Computed values

- melt-quenched amorphous InGaZnO4 (quench rate 270 K/ps), O atom (bonded to 1 In, 1 Ga and 1 Zn; 3.83 Å from the defect) (the lower in coupling of 2 such) at an O vacancy (charge +2; the missing O was bonded to 2 In and 1 Zn; nearest metals Zn at 2.0 Å, In at 2.5 Å, In at 2.6 Å, Zn at 2.8 Å and Zn at 3.0 Å): LAK on r²SCAN geometries (remark: such values missed their lab check; a learned potential made the glass; includes a lasting rearrangement of the glass; the sign means little, as η is near 1) ¹⁷O quadrupole coupling constant (C_Q) 4.08 MHz
- amorphous In-Zn oxide (In:Zn = 1:2), O atom (bonded to 3 In and 1 Zn; 2.87 Å from the defect) at an O vacancy holding one H (charge +1; as H on metal; the missing O was bonded to 2 In and 2 Zn; nearest metals Zn at 1.9 Å, In at 2.1 Å, In at 2.3 Å, Zn at 2.9 Å and Zn at 3.5 Å): LAK on r²SCAN geometries (remark: such values missed their lab check; a learned potential made the glass; the sign means little, as η is near 1) ¹⁷O quadrupole coupling constant (C_Q) 2.23 MHz
- amorphous In-Ga-Zn oxide (In:Ga:Zn = 1:2:1), O atom (bonded to 3 Ga and 1 Zn at 1.87 to 2.15 Å), defect-free, quenched sample 3: HSE06 on r²SCAN geometries (remark: such values missed their lab check; a learned potential made the glass) ¹⁷O quadrupole coupling constant (C_Q) 3.70 MHz
- amorphous 4:2:3 indium-gallium-zinc oxide, O atom (bonded to 2 In and 1 Ga; 3.37 Å from the defect) at an O vacancy (charge +2; the missing O was bonded to 2 In, 1 Ga and 1 Zn; nearest metals Ga at 2.0 Å, In at 2.1 Å, In at 2.5 Å, Zn at 2.6 Å and Zn at 3.2 Å): HSE06 on r²SCAN geometries (remark: such values missed their lab check; a learned potential made the glass) ¹⁷O quadrupole coupling constant (C_Q) 3.94 MHz
- amorphous In-Zn mixed oxide with a molar In-to-Zn ratio of 1:1, O atom (bonded to 1 In and 2 Zn at 1.94 to 2.08 Å), melt-quench model no. 2, without defects: HSE06 on r²SCAN geometries (remark: such values missed their lab check; a learned potential made the glass) ¹⁷O quadrupole coupling constant (C_Q) 3.48 MHz
- amorphous In-Ga-Zn oxide (In:Ga:Zn = 3:1:1), O atom (bonded to 2 In and 1 Zn; 2.79 Å from the defect) at an O vacancy (charge +2; the missing O was bonded to 3 In; nearest metals In at 2.1 Å, In at 2.2 Å, In at 2.3 Å, In at 3.2 Å and In at 3.3 Å): HSE06 on r²SCAN geometries (remark: such values missed their lab check; a learned potential made the glass) ¹⁷O quadrupole coupling constant (C_Q) -5.55 MHz
- amorphous Ga-Zn mixed oxide with a molar Ga-to-Zn ratio of 1:1, O atom (bonded to 2 Ga and 1 Zn at 1.84 to 1.98 Å), melt-quench model no. 1, without defects: LAK on r²SCAN geometries (remark: such values missed their lab check; a learned potential made the glass) ¹⁷O quadrupole coupling constant (C_Q) 5.36 MHz
- amorphous In-Ga mixed oxide with a molar In-to-Ga ratio of 1:1, O atom (bonded to 1 In and 3 Ga at 1.90 to 2.16 Å), melt-quench model no. 3, without defects: DFT (r2SCAN) (remark: such values missed their lab check; a learned potential made the glass) ¹⁷O quadrupole coupling constant (C_Q) 2.05 MHz, η_Q 0.82